1. Pb2P2S6 [P21/c]: strained cells' levels (r2SCAN, without spin-orbit coupling) deformation potential constant for holes 1.1 eV
2. orthorhombic lithium indium disulfide: strained cells' levels (r2SCAN, without spin-orbit coupling) deformation potential constant for holes 1.7 eV
3. LiZn2InS4 [I-42m]: strained cells' levels (r2SCAN, without spin-orbit coupling) deformation potential constant for holes 1.1 eV
4. Ba₄In₆O₁₃ [Iba2]: strained cells' levels (r2SCAN, without spin-orbit coupling) deformation potential constant for holes 3.8 eV
5. ZnInPSe [R3m]: strained cells' levels (r2SCAN, without spin-orbit coupling) deformation potential constant for holes 2.4 eV
6. TlYP₂Se₆ [P2₁]: strained cells' levels (r2SCAN, without spin-orbit coupling) deformation potential constant for holes 2.6 eV
7. ordered Ge₀.₁₂₅Si₀.₈₇₅ [P4̄3m]: strained cells' levels (r2SCAN, without spin-orbit coupling) deformation potential constant for holes 3.2 eV
8. Sc₂TiO₅ [Cmc2₁]: strained cells' levels (r2SCAN, without spin-orbit coupling) deformation potential constant for holes 2.2 eV
9. YNbNi2Sn2 [R3m]: strained cells' levels (r2SCAN, without spin-orbit coupling) deformation potential constant for holes 2.4 eV
10. chalcopyrite copper thiogallate: strained cells' levels (r2SCAN, without spin-orbit coupling) deformation potential constant for holes 1.5 eV
11. Mg₂NbN₃ [C2/c]: strained cells' levels (r2SCAN, without spin-orbit coupling) deformation potential constant for holes 2.4 eV
12. AgZn₂GaSe₄ [I4̄2m]: strained cells' levels (r2SCAN, without spin-orbit coupling) deformation potential constant for holes 2.1 eV
13. MgSn₂O₃ [Pnma]: strained cells' levels (r2SCAN, without spin-orbit coupling) deformation potential constant for holes 1.8 eV
14. Cu2MgGeTe4 [I-42m]: strained cells' levels (r2SCAN, without spin-orbit coupling) deformation potential constant for holes 1.6 eV
15. BiScS3 [Pnma], temperature: 600, bands: hse06, carriers: holes, doping: 19: strained cells' levels (r2SCAN, without spin-orbit coupling) deformation potential constant for holes 1.1 eV
16. Al₂BiAs [I4̄2d]: strained cells' levels (r2SCAN, without spin-orbit coupling) deformation potential constant for holes 1.8 eV
17. ZnInPS [R3m]: strained cells' levels (r2SCAN, without spin-orbit coupling) deformation potential constant for holes 3.0 eV
18. BiIn₃S₆ [P2₁/m]: strained cells' levels (r2SCAN, without spin-orbit coupling) deformation potential constant for holes 0.9 eV
19. NaZn2InTe4 [I-42m]: strained cells' levels (r2SCAN, without spin-orbit coupling) deformation potential constant for holes 1.1 eV
20. CdZn3Se4 [Pmn21], temperature: 600, bands: hse06, carriers: holes, doping: 19: strained cells' levels (r2SCAN, without spin-orbit coupling) deformation potential constant for holes 1.9 eV
21. Ca2AsBr [R-3m]: strained cells' levels (r2SCAN, without spin-orbit coupling) deformation potential constant for holes 2.1 eV
22. K₂PtSe₂ [Immm]: strained cells' levels (r2SCAN, without spin-orbit coupling) deformation potential constant for holes 1.1 eV
23. Sr3AsP2 [P-62m]: strained cells' levels (r2SCAN, without spin-orbit coupling) deformation potential constant for holes 2.5 eV
24. Cd₄BeTe₅ [I4̄]: strained cells' levels (r2SCAN, without spin-orbit coupling) deformation potential constant for holes 1.7 eV
25. YCu₂ScTe₄ [P2/m]: strained cells' levels (r2SCAN, without spin-orbit coupling) deformation potential constant for holes 2.0 eV
26. CuSe₃Br [Pmna]: strained cells' levels (r2SCAN, without spin-orbit coupling) deformation potential constant for holes 1.3 eV
27. Li2SnSe3 [Cc]: strained cells' levels (r2SCAN, without spin-orbit coupling) deformation potential constant for holes 1.7 eV
28. ordered Mg₂Ge₀.₅Si₀.₅ [R3̄m], temperature: 300, bands: hse06, carriers: holes, doping: 19: strained cells' levels (r2SCAN, without spin-orbit coupling) deformation potential constant for holes 3.0 eV
29. GaAl₂N₃ [Cmc2₁], temperature: 600, bands: hse06, carriers: holes, doping: 19: strained cells' levels (r2SCAN, without spin-orbit coupling) deformation potential constant for holes 3.9 eV
30. Ba₂ZnSb₂ [Ibam]: strained cells' levels (r2SCAN, without spin-orbit coupling) deformation potential constant for holes 1.7 eV
31. chalcopyrite silver gallium disulfide: strained cells' levels (r2SCAN, without spin-orbit coupling) deformation potential constant for holes 2.5 eV
32. ZnIn₂SnP₄ [I4̄], temperature: 600, bands: hse06, carriers: holes, doping: 19: strained cells' levels (r2SCAN, without spin-orbit coupling) deformation potential constant for holes 1.6 eV